Simulation summary

| formula | system | theory | remark | result |
|---|---|---|---|---|
| unsupported 2-cation-layer ZrO<sub>2</sub> (001) slab cleaved from the tetragonal P42/nmc phase | bare slab, lateral cell dimensions optimized, areas based on the original cut, indices in the 3.6 × 3.6 × 5.2 Å basis | r2SCAN+rVV10 | the same calculation in HSE06 missed its lab check; the k-mesh can miss a band edge | IE from the bulk valence band edge (two-face mean) 7.90 eV |
| free-standing (011) slab of polar orthorhombic (Pca21) HfO<sub>2</sub> with 8 cation layers | polar direction c, 37 Å² surface cell with 1 F⁻ attached to the positive face and 1 O exchanged for F on the negative face | r2SCAN+rVV10 | the same calculation in HSE06 missed its lab check; the k-mesh can miss a band edge | bulk-referenced ionization potential of the positively polarized surface 8.74 eV; bulk-referenced ionization potential of the negatively polarized surface 6.66 eV |
| unsupported 6-cation-layer Hf<sub>0.5</sub>Zr<sub>0.5</sub>O<sub>2</sub> (110) slab cleaved from the tetragonal P42/nmc phase | indexed on a 3.6 × 3.6 × 5.2 Å cell, Hf and Zr in alternate planes, at +3% biaxial strain, bare, held to its symmetry | r2SCAN+rVV10 | not checked against measurements; keeps its phase only while its symmetry is held; the k-mesh can miss a band edge | ionization energy averaged over both surfaces 7.04 eV; electron affinity χ (two-surface average) 3.53 eV; theoretical electronic band gap (counting any surface states) 3.51 eV |